PET-OMat-S (machine-learned potential) gives Fe2Co2Pd (I4mm) (+0.75% biaxial strain in the (100) plane) a strain energy Es of 0.839 meV/atom and a mean in-plane stress σ∥ (positive = tensile) of 1.482 GPa.
PET-MAD-S 1.6 (machine-learned potential) gives cubic tin monotelluride (+1.6% uniaxial strain along [110]) a strain energy Es of 0.950 meV/atom and a σ_uniaxial (tensile > 0) of 0.580 GPa.
SevenNet-0 (machine-learned potential) gives GeN4Si2 (No. 11) (+0.5% uniaxial strain along [001]) a strain energy Es of 0.235 meV/atom and a σ_uniaxial (tensile > 0) of 1.343 GPa.
Tersoff (force field) gives 3C-carborundum (-1.2% uniaxial strain along [001]) a strain energy Es of 1.673 meV/atom and a σ_uniaxial (tensile > 0) of -4.533 GPa.
PBE+D3(BJ) predicts that SeTe3W2 (No. 156) (-2.4% biaxial strain in the (0001) plane, other dimensions held) has a strain energy Es of 16.42 meV/atom and a mean in-plane stress σ∥ (positive = tensile) of -4.959 GPa.
SCAN predicts that GeSi2 (No. 119) (+0.5% biaxial strain in the (001) plane) has a strain energy Es of 0.529 meV/atom and a mean in-plane stress σ∥ (positive = tensile) of 0.860 GPa.
GGA-PBEsol gives AgBr2Cu (No. 160) (-2% uniaxial strain along [0001]) a strain energy Es of 1.105 meV/atom and a σ_uniaxial (tensile > 0) of -0.715 GPa.
MACE-MPA-0 (machine-learned potential) gives N2VW (No. 44) (+0.8% uniaxial strain along [001]) a strain energy Es of 0.803 meV/atom and a σ_uniaxial (tensile > 0) of 3.417 GPa.